Relaxed structures from a DFT study of Mn on Ga's site next to interstitial Li in GaN (P63mc)

They can include metastable forms and reference structures, such as a clean host or a free molecule. Learned potentials proposed many of the starting structures, and made any amorphous part.

A periodic cell (Ga149LiMnN150, charge +2, net moment 3 μB), relaxed in r2SCAN:
301
Lattice="15.919 0 0 -7.9595 13.7863 0 0 0 15.5531" pbc="T T T"
N 1.643 4.622 1.928
N 11.111 4.614 1.931
N 3.189 7.359 1.949
N 4.773 10.102 1.949
N 6.37 12.809 1.928
N -0.01 1.844 1.969
N 3.184 1.838 1.953
N 6.37 1.84 1.954
N 9.558 1.848 1.968
N 12.752 1.838 1.967
N -1.584 4.58 1.967
N 4.788 4.598 1.951
N 7.96 4.598 1.963
N -3.189 7.342 1.968
N -0.001 7.35 1.953
N 6.367 7.353 1.95
N 9.55 7.351 1.963
N -4.776 10.107 1.954
N -1.595 10.107 1.955
N 1.591 10.11 1.952
N 7.963 10.098 1.951
N -6.368 12.866 1.953
N -3.183 12.866 1.953
N 0.001 12.87 1.955
N 3.186 12.869 1.953
Ga 14.334 0.814 2.512
Ga 0.095 3.722 2.512
Ga 12.673 3.712 2.501
Ga 1.601 0.914 2.592
Ga 4.779 0.915 2.589
Ga 7.956 0.918 2.589
Ga 11.144 0.911 2.591
Ga 3.212 3.673 2.588
Ga 6.367 3.674 2.591
Ga 9.539 3.682 2.572
Ga -1.585 6.437 2.591
Ga 4.776 6.436 2.589
Ga 7.949 6.44 2.592
Ga 11.132 6.441 2.572
Ga 1.604 6.455 2.588
Ga -3.185 9.194 2.589
Ga 0 9.194 2.589
Ga 3.182 9.192 2.59
Ga 6.365 9.189 2.589
Ga 9.553 9.193 2.591
Ga -4.771 11.947 2.589
Ga -1.592 11.948 2.589
Ga 1.589 11.946 2.589
Ga 4.763 11.926 2.588
Ga 7.976 11.925 2.588
Li -1.564 2.741 3.792
N 1.619 0.903 4.547
N 4.787 0.917 4.544
N 7.968 0.936 4.546
N 11.13 0.911 4.547
N 14.338 0.944 4.523
N 12.787 3.646 4.522
N -0.016 3.654 4.523
N 3.183 3.672 4.542
N 6.374 3.678 4.546
N -1.592 6.449 4.547
N 1.586 6.427 4.541
N 4.77 6.434 4.542
N 7.947 6.44 4.545
N -3.195 9.174 4.546
N -0.002 9.194 4.543
N 3.181 9.192 4.544
N 6.365 9.195 4.542
N 9.553 9.184 4.546
N -4.769 11.939 4.544
N -1.591 11.947 4.544
N 1.588 11.948 4.543
N 4.778 11.956 4.541
N 7.963 11.951 4.542
N 9.594 3.734 4.586
N 11.114 6.368 4.586
Ga 0.077 1.793 5.245
Ga 3.205 1.835 5.19
Ga 6.367 1.841 5.19
Ga 9.552 1.822 5.206
Ga 12.688 1.778 5.239
Ga 1.597 4.593 5.182
Ga 4.773 4.6 5.187
Ga 7.933 4.623 5.202
Mn 11.163 4.584 5.162
Ga -1.564 4.666 5.239
Ga -3.169 7.36 5.206
Ga 0.013 7.369 5.19
Ga 3.181 7.354 5.185
Ga 6.35 7.362 5.187
Ga 9.513 7.362 5.202
Ga -4.779 10.109 5.19
Ga -1.592 10.11 5.187
Ga 1.59 10.111 5.185
Ga 4.773 10.111 5.185
Ga 7.953 10.11 5.187
Ga -6.354 12.85 5.19
Ga 3.176 12.847 5.19
Ga -3.181 12.865 5.187
Ga 0 12.867 5.187
Ga 6.372 12.864 5.182
N 11.128 4.604 7.039
N 3.185 1.838 7.14
N 6.367 1.84 7.139
N 9.551 1.842 7.142
N 1.585 4.593 7.13
N 4.771 4.597 7.136
N 7.948 4.603 7.141
N -3.187 7.351 7.142
N -0.003 7.353 7.139
N 3.178 7.353 7.135
N 6.36 7.357 7.136
N 9.539 7.359 7.141
N -4.778 10.109 7.139
N -1.595 10.109 7.136
N 1.589 10.112 7.136
N 4.772 10.114 7.135
N 7.955 10.113 7.136
N -6.367 12.865 7.14
N -3.184 12.867 7.138
N 0 12.87 7.136
N 3.181 12.869 7.139
N 6.366 12.874 7.13
N 0.007 1.834 7.163
N 12.731 1.832 7.156
N -1.589 4.602 7.156
Ga 1.609 0.909 7.798
Ga 4.777 0.917 7.783
Ga 7.949 0.915 7.785
Ga 11.131 0.907 7.8
Ga 14.333 0.909 7.797
Ga 0.012 3.676 7.797
Ga 3.183 3.676 7.78
Ga 6.353 3.675 7.784
Ga 9.517 3.673 7.774
Ga 12.747 3.669 7.771
Ga -1.588 6.45 7.8
Ga 1.591 6.435 7.78
Ga 4.769 6.436 7.779
Ga 7.943 6.443 7.788
Ga 11.129 6.465 7.774
Ga -3.186 9.202 7.785
Ga 0 9.195 7.781
Ga 3.18 9.193 7.777
Ga 6.362 9.195 7.779
Ga 9.545 9.203 7.784
Ga -4.773 11.948 7.783
Ga -1.593 11.949 7.779
Ga 1.588 11.946 7.781
Ga 4.774 11.948 7.78
Ga 7.959 11.949 7.78
N 1.593 0.918 9.74
N 4.776 0.919 9.732
N 7.959 0.921 9.731
N 11.14 0.92 9.739
N 14.325 0.922 9.739
N -0.004 3.676 9.739
N 3.181 3.677 9.73
N 6.366 3.676 9.731
N 9.555 3.682 9.715
N 12.723 3.683 9.712
N -1.594 6.435 9.739
N 1.589 6.432 9.729
N 4.773 6.434 9.729
N 7.955 6.436 9.732
N 11.14 6.428 9.715
N -3.186 9.19 9.731
N -0.002 9.191 9.731
N 3.181 9.192 9.727
N 6.366 9.192 9.729
N 9.55 9.192 9.731
N -4.776 11.948 9.732
N -1.592 11.948 9.73
N 1.59 11.95 9.731
N 4.775 11.951 9.729
N 7.958 11.95 9.73
Ga 0.003 1.836 10.379
Ga 3.187 1.839 10.374
Ga 6.365 1.838 10.374
Ga 9.547 1.838 10.371
Ga 12.731 1.838 10.372
Ga -1.594 4.598 10.372
Ga 1.594 4.598 10.375
Ga 4.773 4.598 10.37
Ga 7.953 4.6 10.368
Ga 11.138 4.598 10.375
Ga -3.186 7.356 10.371
Ga 0.002 7.357 10.374
Ga 3.182 7.355 10.367
Ga 6.361 7.356 10.372
Ga 9.544 7.356 10.368
Ga -4.777 10.112 10.374
Ga -1.592 10.111 10.373
Ga 1.591 10.11 10.37
Ga 4.773 10.11 10.367
Ga 7.956 10.11 10.37
Ga -6.367 12.864 10.374
Ga -3.184 12.867 10.372
Ga -0.002 12.866 10.373
Ga 3.181 12.863 10.374
Ga 6.366 12.864 10.375
N 0 1.838 12.33
N 3.185 1.837 12.325
N 6.368 1.839 12.325
N 9.55 1.84 12.321
N 12.735 1.841 12.325
N -1.595 4.594 12.325
N 1.592 4.596 12.327
N 4.777 4.596 12.321
N 7.96 4.596 12.319
N 11.142 4.596 12.324
N -3.187 7.352 12.321
N -0.003 7.353 12.324
N 3.184 7.354 12.319
N 6.367 7.353 12.323
N 9.551 7.352 12.319
N -4.776 10.109 12.325
N -1.594 10.11 12.324
N 1.59 10.111 12.322
N 4.774 10.109 12.319
N 7.959 10.108 12.321
N -6.366 12.867 12.325
N -3.184 12.867 12.324
N -0.001 12.868 12.324
N 3.182 12.869 12.324
N 6.367 12.866 12.327
Ga 1.595 0.917 12.962
Ga 4.777 0.917 12.962
Ga 7.958 0.918 12.962
Ga 11.14 0.919 12.959
Ga 14.328 0.917 12.96
Ga 0.002 3.677 12.96
Ga 3.189 3.675 12.956
Ga 6.367 3.676 12.959
Ga 9.545 3.675 12.956
Ga 12.735 3.676 12.961
Ga -1.593 6.436 12.959
Ga 1.593 6.439 12.955
Ga 4.774 6.435 12.958
Ga 7.957 6.435 12.958
Ga 11.141 6.439 12.956
Ga -3.184 9.192 12.962
Ga -0.001 9.193 12.961
Ga 3.182 9.192 12.957
Ga 6.366 9.191 12.958
Ga 9.551 9.191 12.959
Ga -4.774 11.948 12.962
Ga -1.593 11.948 12.962
Ga 1.589 11.947 12.961
Ga 4.772 11.944 12.955
Ga 7.963 11.944 12.956
N 1.593 0.918 14.919
N 4.778 0.918 14.916
N 7.962 0.92 14.919
N 11.143 0.921 14.92
N 14.328 0.913 14.922
N 0.006 3.678 14.922
N 3.193 3.673 14.909
N 6.371 3.677 14.915
N 9.546 3.675 14.913
N 12.734 3.677 14.924
N -1.594 6.433 14.92
N 1.593 6.441 14.908
N 4.775 6.434 14.912
N 7.96 6.433 14.917
N 11.142 6.439 14.913
N -3.184 9.187 14.919
N -0.001 9.191 14.915
N 3.182 9.192 14.91
N 6.367 9.191 14.912
N 9.553 9.188 14.915
N -4.774 11.946 14.916
N -1.591 11.948 14.916
N 1.591 11.949 14.915
N 4.77 11.943 14.908
N 7.967 11.941 14.909
Ga 0.005 1.835 15.545
Ga 3.188 1.837 15.549
Ga 12.736 1.832 15.542
Ga -1.586 4.598 15.542
Ga 1.613 4.606 15.521
Ga 4.781 4.598 15.547
Ga 7.955 4.597 15.549
Ga 11.13 4.603 15.514
Ga 0.003 7.356 15.548
Ga 3.187 7.357 15.547
Ga 6.365 7.354 15.548
Ga 9.547 7.356 15.549
Ga 1.592 10.11 15.549
Ga 4.773 10.105 15.547
Ga 7.96 10.104 15.547
Ga 6.369 12.843 15.521
Ga -6.365 12.864 15.549
Ga 3.182 12.863 15.548
Ga 6.367 1.838 15.55
Ga 9.549 1.838 15.55
Ga -3.185 7.354 15.55
Ga -4.776 10.11 15.55
Ga -1.591 10.111 15.551
Ga -3.182 12.866 15.551
Ga -0.001 12.866 15.551

A periodic cell (Ga149LiMnN150, charge +1, net moment 4 μB), relaxed in r2SCAN:
301
Lattice="15.919 0 0 -7.9595 13.7863 0 0 0 15.5531" pbc="T T T"
Ga 0.002 1.837 0
Ga 9.556 1.839 -0.001
Ga 12.738 1.841 0
Ga -1.588 4.602 0.002
Ga 11.148 4.598 -0.001
N 3.193 1.768 1.93
N 3.176 7.312 1.944
N -0.088 7.448 1.918
N 6.408 7.373 1.929
N 9.555 7.355 1.95
N -1.613 10.138 1.95
N -3.186 12.86 1.949
N 0.009 1.847 1.957
N 6.371 1.836 1.954
N 9.557 1.84 1.953
N 12.742 1.843 1.955
N -1.572 4.609 1.96
N 1.664 4.574 1.978
N 4.779 4.59 1.964
N 7.966 4.596 1.953
N 11.151 4.598 1.953
N -3.199 7.36 1.951
N -4.783 10.111 1.95
N 1.586 10.112 1.952
N 4.762 10.096 1.954
N 7.957 10.112 1.95
N -6.374 12.858 1.951
N 0.001 12.869 1.952
N 3.186 12.87 1.952
N 6.365 12.866 1.953
Mn 1.45 6.439 2.42
Ga 3.225 3.551 2.534
Ga 4.855 6.467 2.515
Ga 1.583 0.896 2.595
Ga 4.798 0.892 2.594
Ga 7.969 0.919 2.591
Ga 11.148 0.922 2.593
Ga 14.326 0.919 2.593
Ga 0.004 3.675 2.612
Ga 6.386 3.669 2.595
Ga 9.562 3.675 2.591
Ga 12.742 3.68 2.593
Ga -1.623 6.449 2.604
Ga 7.981 6.43 2.592
Ga 11.139 6.434 2.595
Ga -3.191 9.2 2.591
Ga -0.027 9.247 2.601
Ga 3.163 9.177 2.591
Ga 6.37 9.207 2.59
Ga 9.549 9.193 2.591
Ga -4.779 11.945 2.591
Ga 4.77 11.946 2.591
Ga 7.956 11.946 2.593
Ga -1.595 11.96 2.595
Ga 1.594 11.955 2.591
Li 3.131 5.527 3.771
N 1.593 0.924 4.546
N 4.775 0.925 4.545
N 7.964 0.918 4.544
N 11.145 0.919 4.545
N 14.323 0.914 4.545
N 3.184 3.705 4.53
N 6.386 3.666 4.549
N 9.556 3.675 4.544
N 12.733 3.676 4.545
N -1.594 6.435 4.55
N 1.594 6.396 4.546
N 4.732 6.414 4.518
N 7.946 6.431 4.543
N 11.138 6.435 4.547
N -3.188 9.193 4.544
N -0.003 9.191 4.549
N 3.173 9.203 4.545
N 6.356 9.183 4.542
N 9.545 9.19 4.543
N -4.778 11.949 4.544
N 4.772 11.947 4.543
N 7.956 11.946 4.546
N -1.594 11.951 4.548
N 1.59 11.952 4.544
N -0.02 3.661 4.558
Ga -0.01 1.82 5.195
Ga 3.183 1.841 5.187
Ga 6.377 1.825 5.191
Ga 9.555 1.837 5.187
Ga 12.733 1.837 5.188
Ga -1.609 4.597 5.195
Ga 4.832 4.56 5.236
Ga 7.974 4.594 5.19
Ga 11.143 4.597 5.187
Ga 0.007 7.346 5.18
Ga 6.351 7.346 5.178
Ga -3.19 7.358 5.189
Ga 3.157 7.413 5.239
Ga 9.545 7.354 5.186
Ga -4.781 10.11 5.184
Ga -1.599 10.112 5.19
Ga 1.58 10.124 5.19
Ga 4.773 10.117 5.186
Ga 7.955 10.106 5.185
Ga -6.369 12.864 5.187
Ga -3.188 12.866 5.188
Ga -0.001 12.868 5.186
Ga 3.183 12.869 5.186
Ga 6.364 12.863 5.186
Ga 1.524 4.561 5.258
N -0.003 1.835 7.144
N 3.183 1.842 7.135
N 6.368 1.837 7.141
N 9.551 1.838 7.138
N 12.735 1.838 7.139
N -1.593 4.595 7.144
N 7.96 4.594 7.14
N 11.143 4.596 7.138
N 6.356 7.347 7.129
N -3.187 7.353 7.139
N -0.001 7.351 7.137
N 9.546 7.352 7.136
N -4.78 10.11 7.135
N -1.595 10.11 7.139
N 1.589 10.111 7.141
N 4.771 10.109 7.137
N 7.954 10.107 7.136
N -6.37 12.867 7.138
N -3.187 12.868 7.138
N -0.001 12.868 7.137
N 3.182 12.867 7.138
N 6.365 12.865 7.137
N 1.585 4.584 7.178
N 4.779 4.591 7.16
N 3.179 7.357 7.163
Ga 1.59 0.916 7.781
Ga 4.776 0.917 7.779
Ga 7.962 0.917 7.78
Ga 11.143 0.919 7.779
Ga 14.322 0.914 7.782
Ga -0.017 3.665 7.802
Ga 3.184 3.668 7.8
Ga 6.379 3.669 7.793
Ga 9.554 3.675 7.78
Ga 12.731 3.675 7.782
Ga -1.596 6.435 7.78
Ga 1.581 6.434 7.794
Ga 4.776 6.435 7.794
Ga 7.956 6.433 7.776
Ga 11.14 6.434 7.777
Ga -3.189 9.192 7.777
Ga -0.004 9.191 7.778
Ga 3.18 9.204 7.794
Ga 6.363 9.189 7.775
Ga 9.548 9.191 7.776
Ga -4.778 11.947 7.777
Ga -1.593 11.949 7.777
Ga 4.773 11.949 7.779
Ga 7.956 11.946 7.777
Ga 1.59 11.952 7.779
N 1.591 0.92 9.733
N 4.775 0.92 9.731
N 7.96 0.92 9.731
N 11.144 0.92 9.731
N 14.326 0.918 9.733
N -0.004 3.674 9.746
N 3.184 3.675 9.744
N 6.369 3.675 9.738
N 9.552 3.676 9.731
N 12.735 3.676 9.734
N -1.593 6.434 9.733
N 1.589 6.433 9.741
N 4.773 6.432 9.739
N 7.956 6.434 9.728
N 11.141 6.433 9.729
N -3.187 9.192 9.728
N -0.002 9.191 9.731
N 3.182 9.192 9.739
N 6.365 9.189 9.728
N 9.549 9.191 9.727
N -4.777 11.948 9.728
N -1.592 11.95 9.728
N 1.592 11.95 9.73
N 4.774 11.948 9.73
N 7.957 11.948 9.728
Ga -0.002 1.834 10.376
Ga 3.184 1.833 10.375
Ga 6.369 1.835 10.371
Ga 9.553 1.838 10.37
Ga 12.734 1.838 10.372
Ga -1.596 4.596 10.376
Ga 1.59 4.594 10.378
Ga 4.778 4.593 10.377
Ga 7.963 4.596 10.371
Ga 11.143 4.596 10.371
Ga -3.187 7.355 10.367
Ga -0.005 7.355 10.373
Ga 3.181 7.354 10.377
Ga 6.368 7.354 10.372
Ga 9.551 7.354 10.366
Ga -4.778 10.11 10.367
Ga -1.596 10.112 10.365
Ga 1.589 10.114 10.369
Ga 4.776 10.112 10.371
Ga 7.958 10.11 10.365
Ga -6.369 12.865 10.367
Ga -3.185 12.866 10.366
Ga -0.001 12.868 10.369
Ga 3.183 12.868 10.37
Ga 6.366 12.866 10.37
N 0 1.839 12.329
N 3.184 1.835 12.328
N 6.37 1.838 12.323
N 9.554 1.839 12.323
N 12.737 1.84 12.326
N -1.59 4.596 12.329
N 1.594 4.595 12.333
N 4.779 4.594 12.329
N 7.962 4.595 12.323
N 11.146 4.596 12.324
N -3.186 7.355 12.32
N -0.002 7.356 12.327
N 3.183 7.352 12.331
N 6.369 7.353 12.325
N 9.552 7.354 12.318
N -4.778 10.11 12.32
N -1.596 10.114 12.316
N 1.593 10.114 12.32
N 4.775 10.111 12.323
N 7.959 10.11 12.318
N -6.369 12.866 12.32
N -3.185 12.866 12.318
N 0.001 12.868 12.321
N 3.185 12.869 12.323
N 6.367 12.868 12.323
Ga -0.003 9.202 12.949
Ga 1.589 0.914 12.957
Ga 4.781 0.915 12.955
Ga 7.963 0.919 12.96
Ga 11.145 0.92 12.961
Ga 14.326 0.918 12.963
Ga 0 3.676 12.965
Ga 3.188 3.673 12.959
Ga 6.373 3.674 12.96
Ga 9.555 3.676 12.961
Ga 12.736 3.677 12.964
Ga -1.598 6.435 12.956
Ga 1.587 6.435 12.961
Ga 4.779 6.433 12.958
Ga 7.965 6.433 12.955
Ga 11.143 6.435 12.958
Ga -3.186 9.193 12.957
Ga 3.182 9.195 12.958
Ga 6.368 9.195 12.955
Ga 9.55 9.192 12.957
Ga -4.776 11.948 12.957
Ga 4.775 11.95 12.961
Ga 7.958 11.948 12.958
Ga -1.592 11.95 12.956
Ga 1.593 11.952 12.96
N 1.588 0.914 14.911
N 4.785 0.914 14.907
N 7.965 0.921 14.914
N 11.148 0.922 14.915
N 14.33 0.921 14.918
N 0.009 3.68 14.928
N 3.193 3.667 14.92
N 6.374 3.674 14.917
N 9.558 3.677 14.915
N 12.743 3.68 14.919
N -1.6 6.436 14.91
N 1.582 6.437 14.927
N 4.782 6.431 14.918
N 7.967 6.431 14.908
N 11.144 6.435 14.912
N -3.185 9.194 14.912
N -0.003 9.214 14.898
N 3.18 9.192 14.914
N 6.366 9.197 14.909
N 9.55 9.192 14.912
N -4.776 11.949 14.912
N 4.776 11.948 14.916
N 7.958 11.948 14.912
N -1.591 11.954 14.909
N 1.594 11.953 14.914
Ga 3.189 1.814 15.525
Ga 1.607 4.591 15.54
Ga 4.786 4.59 15.545
Ga 7.968 4.595 15.55
Ga -3.19 7.358 15.55
Ga -0.027 7.386 15.519
Ga 3.188 7.355 15.533
Ga 6.384 7.361 15.523
Ga 9.555 7.355 15.548
Ga -4.778 10.111 15.549
Ga -1.598 10.121 15.549
Ga 1.589 10.117 15.548
Ga 4.773 10.111 15.55
Ga 7.96 10.112 15.548
Ga -6.37 12.861 15.549
Ga -3.183 12.863 15.548
Ga 6.374 1.834 15.55
Ga 0.001 12.869 15.551
Ga 3.185 12.871 15.551
Ga 6.368 12.867 15.551

A periodic cell (Ga149LiMnN150, net moment 5 μB), relaxed in r2SCAN:
301
Lattice="15.919 0 0 -7.9595 13.7863 0 0 0 15.5531" pbc="T T T"
Ga -0.003 1.84 0.004
Ga 6.369 1.836 -0.001
Ga 9.553 1.837 0
Ga 12.735 1.838 0.001
Ga -1.592 4.598 -0.001
Ga 1.591 4.588 0.016
Ga 7.962 4.595 -0.001
Ga 11.144 4.596 0
Ga -3.189 7.352 0
Ga 3.189 7.356 0.016
Ga -1.594 10.115 0
Ga 1.59 10.108 -0.001
Ga 4.772 10.111 0.004
Ga 0 12.866 0
Ga 3.183 12.867 0.001
Ga 6.366 12.868 0.001
N 3.196 1.765 1.931
N 1.618 4.51 1.949
N 3.27 7.372 1.949
N 6.437 7.378 1.931
N -0.183 7.458 1.878
N -0.008 1.826 1.957
N 6.369 1.837 1.955
N 9.552 1.837 1.953
N 12.733 1.838 1.954
N -1.59 4.596 1.954
N 4.772 4.598 1.967
N 7.961 4.594 1.955
N 11.142 4.593 1.954
N -3.225 7.356 1.95
N 9.555 7.356 1.95
N -4.781 10.113 1.951
N -1.616 10.144 1.95
N 1.592 10.108 1.954
N 4.782 10.123 1.957
N 7.965 10.117 1.952
N -6.371 12.858 1.952
N -3.185 12.862 1.95
N 0.001 12.869 1.954
N 3.183 12.869 1.954
N 6.367 12.867 1.954
Ga 3.183 3.568 2.514
Mn 1.451 6.515 2.485
Ga 4.869 6.488 2.514
Ga 1.578 0.902 2.588
Ga 4.792 0.896 2.593
Ga 7.965 0.918 2.591
Ga 11.143 0.919 2.593
Ga 14.322 0.917 2.592
Ga 0.012 3.676 2.592
Ga 6.371 3.674 2.594
Ga 9.555 3.672 2.591
Ga 12.738 3.677 2.59
Ga -1.627 6.444 2.583
Ga 7.987 6.43 2.593
Ga 11.133 6.432 2.594
Ga -3.187 9.192 2.585
Ga -0.027 9.216 2.583
Ga 3.19 9.18 2.592
Ga 6.375 9.211 2.588
Ga 9.553 9.192 2.589
Ga -4.777 11.946 2.589
Ga 1.593 11.945 2.59
Ga 7.957 11.949 2.592
Ga -1.596 11.957 2.594
Ga 4.775 11.953 2.592
Li 3.134 5.543 3.752
N 1.593 0.926 4.544
N 4.775 0.925 4.547
N 7.963 0.917 4.545
N 11.143 0.919 4.546
N 14.322 0.916 4.547
N 3.184 3.709 4.527
N 9.554 3.674 4.545
N 12.731 3.675 4.545
N -1.59 6.433 4.544
N 4.747 6.416 4.527
N 7.953 6.431 4.547
N 11.139 6.433 4.549
N -3.185 9.191 4.542
N 0.001 9.189 4.544
N 6.362 9.186 4.544
N 9.549 9.19 4.544
N -4.777 11.95 4.544
N 7.959 11.948 4.547
N -1.594 11.951 4.549
N 1.591 11.952 4.545
N 4.776 11.953 4.547
N -0.018 3.664 4.554
N 6.385 3.666 4.55
N 1.63 6.412 4.619
N 3.185 9.212 4.554
Ga -0.009 1.83 5.188
Ga 6.375 1.827 5.189
Ga 9.553 1.837 5.186
Ga 12.733 1.838 5.185
Ga 3.183 1.85 5.179
Ga -1.603 4.598 5.184
Ga 4.827 4.565 5.231
Ga 7.973 4.594 5.189
Ga 11.144 4.595 5.185
Ga 0.019 7.342 5.177
Ga 6.356 7.347 5.179
Ga -3.181 7.354 5.182
Ga 9.55 7.354 5.186
Ga -4.776 10.11 5.181
Ga -1.592 10.107 5.182
Ga 1.584 10.118 5.184
Ga 4.778 10.122 5.188
Ga 7.959 10.108 5.184
Ga -6.367 12.869 5.184
Ga -3.186 12.868 5.186
Ga 0 12.866 5.185
Ga 3.183 12.868 5.185
Ga 6.367 12.867 5.186
Ga 1.53 4.571 5.253
Ga 3.174 7.418 5.253
N -0.002 1.835 7.142
N 3.184 1.843 7.132
N 6.368 1.837 7.141
N 9.551 1.838 7.139
N 12.734 1.838 7.139
N -1.594 4.595 7.141
N 7.96 4.595 7.141
N 11.142 4.595 7.138
N 6.363 7.349 7.132
N -3.186 7.353 7.136
N -0.002 7.353 7.141
N 9.549 7.353 7.138
N -4.778 10.111 7.134
N -1.593 10.111 7.136
N 1.591 10.111 7.141
N 4.777 10.113 7.142
N 7.958 10.109 7.137
N -6.368 12.869 7.137
N -3.186 12.869 7.138
N -0.001 12.868 7.138
N 3.183 12.868 7.139
N 6.367 12.867 7.139
N 1.586 4.581 7.182
N 4.78 4.593 7.161
N 3.193 7.364 7.182
Ga 1.591 0.919 7.777
Ga 4.775 0.919 7.777
Ga 7.961 0.917 7.78
Ga 11.143 0.919 7.778
Ga 14.324 0.917 7.779
Ga -0.014 3.667 7.798
Ga 3.184 3.67 7.798
Ga 6.378 3.67 7.792
Ga 9.554 3.675 7.78
Ga 12.733 3.676 7.778
Ga -1.593 6.435 7.777
Ga 1.586 6.437 7.786
Ga 4.781 6.436 7.798
Ga 7.959 6.434 7.777
Ga 11.143 6.434 7.775
Ga -3.185 9.191 7.773
Ga -0.002 9.19 7.777
Ga 3.184 9.208 7.798
Ga 6.367 9.191 7.777
Ga 9.551 9.192 7.775
Ga -4.777 11.947 7.775
Ga -1.593 11.948 7.775
Ga 1.591 11.95 7.778
Ga 7.959 11.948 7.776
Ga 4.776 11.951 7.779
N 1.592 0.92 9.73
N 4.775 0.92 9.73
N 7.96 0.919 9.731
N 11.143 0.919 9.731
N 14.326 0.919 9.732
N -0.004 3.674 9.743
N 3.185 3.675 9.744
N 6.369 3.675 9.738
N 9.551 3.676 9.731
N 12.733 3.675 9.73
N -1.593 6.433 9.731
N 1.591 6.434 9.737
N 4.777 6.432 9.744
N 7.958 6.434 9.73
N 11.141 6.433 9.727
N -3.186 9.192 9.725
N -0.001 9.192 9.731
N 3.184 9.195 9.743
N 6.367 9.19 9.73
N 9.551 9.192 9.727
N -4.777 11.948 9.727
N -1.592 11.95 9.727
N 4.775 11.949 9.732
N 7.958 11.948 9.729
N 1.591 11.95 9.73
Ga -0.002 1.835 10.374
Ga 3.183 1.835 10.375
Ga 6.368 1.836 10.372
Ga 9.552 1.838 10.371
Ga 12.734 1.838 10.371
Ga -1.597 4.595 10.372
Ga 1.589 4.597 10.377
Ga 4.778 4.594 10.38
Ga 7.962 4.596 10.372
Ga 11.143 4.596 10.369
Ga -3.186 7.354 10.364
Ga -0.002 7.353 10.372
Ga 3.181 7.354 10.377
Ga 6.369 7.354 10.375
Ga 9.552 7.354 10.366
Ga -4.776 10.11 10.367
Ga -1.595 10.111 10.364
Ga 1.589 10.114 10.372
Ga 4.777 10.113 10.374
Ga 7.96 10.11 10.367
Ga -6.368 12.866 10.367
Ga -3.185 12.866 10.366
Ga -0.001 12.867 10.369
Ga 3.183 12.868 10.371
Ga 6.367 12.867 10.37
N -0.002 1.837 12.324
N 3.183 1.836 12.326
N 6.369 1.838 12.323
N 9.551 1.838 12.323
N 12.734 1.838 12.323
N -1.595 4.592 12.319
N 1.592 4.596 12.329
N 4.777 4.594 12.329
N 7.96 4.594 12.323
N 11.143 4.595 12.321
N -3.189 7.355 12.314
N -0.002 7.354 12.324
N 3.182 7.352 12.329
N 6.369 7.354 12.326
N 9.551 7.354 12.318
N -4.777 10.11 12.32
N -1.597 10.113 12.314
N 1.593 10.113 12.319
N 4.776 10.112 12.324
N 7.96 10.111 12.319
N -6.369 12.866 12.319
N -3.185 12.866 12.318
N 0 12.868 12.321
N 3.183 12.868 12.323
N 6.367 12.867 12.322
Ga 1.588 0.917 12.959
Ga 4.778 0.916 12.957
Ga 7.96 0.918 12.962
Ga 11.143 0.919 12.963
Ga 14.326 0.919 12.963
Ga -0.002 3.677 12.964
Ga 3.183 3.676 12.964
Ga 6.369 3.675 12.965
Ga 9.553 3.676 12.962
Ga 12.734 3.676 12.963
Ga -1.6 6.432 12.951
Ga 1.589 6.435 12.975
Ga 4.776 6.434 12.964
Ga 7.963 6.433 12.957
Ga 11.143 6.434 12.958
Ga -3.184 9.191 12.959
Ga -0.003 9.198 12.951
Ga 3.182 9.192 12.964
Ga 6.367 9.195 12.959
Ga 9.551 9.191 12.959
Ga -4.776 11.948 12.959
Ga -1.593 11.948 12.958
Ga 1.592 11.948 12.963
Ga 4.775 11.949 12.963
Ga 7.958 11.948 12.96
N 1.586 0.915 14.911
N 4.782 0.914 14.907
N 7.961 0.919 14.915
N 11.143 0.919 14.915
N 14.326 0.919 14.915
N -0.003 3.675 14.912
N 3.189 3.669 14.916
N 6.37 3.675 14.919
N 9.552 3.675 14.915
N 12.733 3.675 14.915
N -1.612 6.426 14.892
N 1.584 6.438 14.93
N 4.784 6.432 14.916
N 7.967 6.43 14.907
N 11.139 6.432 14.909
N -3.185 9.191 14.912
N -0.004 9.212 14.892
N 3.183 9.194 14.912
N 6.368 9.198 14.911
N 9.55 9.191 14.912
N -4.777 11.948 14.912
N 4.775 11.949 14.915
N 7.958 11.949 14.912
N -1.593 11.952 14.909
N 1.592 11.95 14.915
Ga 3.185 1.821 15.529
Ga -0.037 7.374 15.527
Ga 6.383 7.36 15.529
Ga 4.776 4.595 15.551
Ga 9.555 7.353 15.55
Ga -4.776 10.11 15.551
Ga 7.961 10.113 15.551
Ga -6.37 12.864 15.551
Ga -3.183 12.864 15.55
